{"compound": "Fe3Ir5B2", "space_group": "P4/mbm", "method": "DFT (r2SCAN)", "atomic volume [A^3/atom]": 12.5}
{"compound": "ordered W0.5Mo0.5O2", "space_group": "Cmmm", "method": "r2SCAN+U", "calculated minimum direct energy gap [eV]": 0.51}
{"compound": "GdCo", "space_group": "I41/amd", "method": "DFT (r2SCAN)", "atomic volume [A^3/atom]": 21.3}
{"compound": "Ge2C", "space_group": "P-1", "method": "DFT (r2SCAN)", "highest magnetic moment on any atom [Bohr magnetons]": 0.22, "magnetization [T]": 0.00, "magnitude of the spin polarisation P at the Fermi energy [%]": 0.00, "magnetic energy difference ΔE = E_other − EFM (lowest-energy other order) [meV per magnetic atom]": -5}
{"compound": "NbNSe", "space_group": "Pmmn", "method": "r2SCAN+rVV10", "net magnetic moment μ [μ_B/atom]": 0.00}
{"compound": "TiCrGe", "space_group": "P-62m", "system": "double counting: fixed, bands: r2scan, kelvin: 600", "method": "r2SCAN+DMFT at 600 K with a fixed double counting, paramagnetic", "charge gap of the paramagnetic DMFT solution [eV]": 0.0, "largest screened local moment along one axis from paramagnetic DMFT [Bohr magnetons]": 0.93, "largest DMFT instantaneous on-site magnetic moment (z component) [Bohr magnetons]": 2.14}
{"compound": "Cs2TiS3", "space_group": "Cmcm", "method": "hybrid DFT (HSE06)", "calculated minimum direct energy gap [eV]": 2.19, "calculated band gap including spin-orbit coupling [eV]": 2.19}
{"compound": "Ag3PtSbTe4", "space_group": "Pca21", "method": "r2SCAN+rVV10", "net magnetic moment μ [μ_B/atom]": 0.00}
{"compound": "Ca3TiO5", "space_group": "P63/mmc", "method": "DFT (r2SCAN)", "net magnetic moment μ [μ_B/atom]": 0.00}
{"compound": "Co2PtCu2", "space_group": "Pmma", "method": "DFT (r2SCAN)", "B0 [GPa]": 202}
{"compound": "Mn2CuGa", "space_group": "I4/mmm", "method": "DFT (r2SCAN)", "net magnetic moment μ [μ_B/atom]": 0.00}
{"compound": "HfPtAl", "space_group": "F-43m", "method": "DFT (r2SCAN)", "mass per unit volume [g/cm3]": 11.21, "decomposition energy ΔEd (compound minus competing phases) [meV atom⁻¹]": 165, "cohesive energy of the solid [eV per atom]": 6.16, "density of states at the Fermi energy [per eV per atom]": 1.12}
{"compound": "CaMg3Nb5", "space_group": "I4mm", "method": "DFT (r2SCAN)", "net magnetic moment μ [μ_B/atom]": 0.00}
{"compound": "SrZnSb3", "space_group": "C2/m", "method": "DFT (r2SCAN)", "ΔEf [eV per atom]": -0.41}
{"compound": "Ca3N2 (calcium nitride)", "space_group": "Pnma", "method": "DFT (r2SCAN)", "atomic volume [A^3/atom]": 16.1}
{"compound": "FeSbO3", "space_group": "Cmc21", "method": "r2SCAN+U", "shear modulus μ [GPa]": 40, "elastic modulus [GPa]": 102}
{"compound": "La2MnN2", "space_group": "I4/mmm", "method": "DFT (r2SCAN)", "r2SCAN saturation magnetization μ_0M_s [T]": 0.00}
{"compound": "Nb3S4", "space_group": "Pmma", "method": "DFT (r2SCAN)", "highest magnetic moment on any atom [Bohr magnetons]": 0.95, "magnetization [T]": 0.00, "magnitude of the spin polarisation P at the Fermi energy [%]": 0.00, "magnetic energy difference ΔE = E_other − EFM (lowest-energy other order) [meV per magnetic atom]": -96}
{"compound": "Ag5PO4", "space_group": "P31m", "method": "r2SCAN+rVV10", "atomic volume [A^3/atom]": 14.2}
{"compound": "ScTiOsO6", "space_group": "P1", "method": "r2SCAN+U", "B0 [GPa]": 126}
{"compound": "Sr2ZrO4", "space_group": "Pbca", "method": "DFT (r2SCAN)", "atomic volume [A^3/atom]": 15.4}
{"compound": "LiMnMoO4F", "space_group": "C2/c", "method": "DFT (r2SCAN)", "net magnetic moment μ [μ_B/atom]": 0.00}
{"compound": "delafossite copper gallium oxide", "method": "DFT (r2SCAN)", "ΔEf [eV per atom]": -1.51}
{"compound": "Zr8CoNi5Pd3Pb8", "space_group": "R3m", "system": "(02-21) surface", "method": "DFT (PBEsol)", "specific surface energy [J/m²]": 1.79}